Calculated properties

formula & system & method & remark & result \\
\hline
monoclinic hafnia & W atom occupying a Hf lattice site (W$_{\mathrm{Hf}}$), net magnetization 0 μB (q = +2), 1 μB (q = +1) & HSE06 & such energies were too low in their lab check & vertical emission energy for radiative capture of an electron by the defect in charge state +2 1.98 eV; Franck-Condon photoionization energy for electron release from charge +1 3.82 eV \\
alpha-quartz silica & Nb atom occupying a Si lattice site (Nb$_{\mathrm{Si}}$), net magnetization 0 μB (q = +1), 1 μB (q = 0) & r²SCAN & such energies were too low in their lab check & vertical emission energy for radiative capture of an electron by the defect in charge state +1 1.25 eV; Franck-Condon photoionization energy for electron release from charge 0 4.17 eV; vertical luminescence energy for valence-band hole capture, initial defect charge 0 2.44 eV; vertical photoionisation energy for hole release from charge state +1 5.36 eV \\
beta-silicon nitride & Os atom occupying a Si lattice site (Os$_{\mathrm{Si}}$), net magnetization 2 μB (q = +2), 1 μB (q = +1) & HSE06 & the spin is unsure; such energies were too low in their lab check & vertical emission energy for radiative capture of an electron by the defect in charge state +2 5.04 eV; vertical photoionisation energy for hole release from charge state +2 0.73 eV \\
4H-silicon carbide & Tc atom occupying a Si lattice site (Tc$_{\mathrm{Si}}$), h configuration on the Si sublattice, M(q = 0) = 1 μ_B, M(q = -1) = 0 μ_B & HISS & such values missed their lab check & vertical emission energy for radiative capture of an electron by the defect in charge state 0 0.67 eV; Franck-Condon photoionization energy for electron release from charge -1 1.21 eV; vertical luminescence energy for valence-band hole capture, initial defect charge -1 2.47 eV; vertical photoionisation energy for hole release from charge state 0 3.01 eV \\
β-gallium(III) oxide & interstitial C (C$_{\mathrm{i}}$), μ$_{tot}$(q = +3) = 1 μB, μ$_{tot}$(q = +2) = 0 μB, q = +2 in a metastable atomic configuration & HISS & one charge is never the lowest (negative U); a lower electronic state was found; the host also self-traps holes; such values missed their lab check & vertical luminescence energy for valence-band hole capture, initial defect charge +2 0.49 eV; vertical photoionisation energy for hole release from charge state +3 5.36 eV \\
Si (silicon) & Bi-vacancy complex (Bi$_{\mathrm{Si}}$–V$_{\mathrm{Si}}$), net magnetization 2 μB (q = +1), 1 μB (q = 0) & DD-r2SCAN & the spin is unsure; may be a broken-symmetry spin state; such values missed their lab check & vertical emission energy for radiative capture of an electron by the defect in charge state +1 0.94 eV; Franck-Condon photoionization energy for electron release from charge 0 1.07 eV; vertical luminescence energy for valence-band hole capture, initial defect charge 0 0.08 eV; vertical photoionisation energy for hole release from charge state +1 0.21 eV \\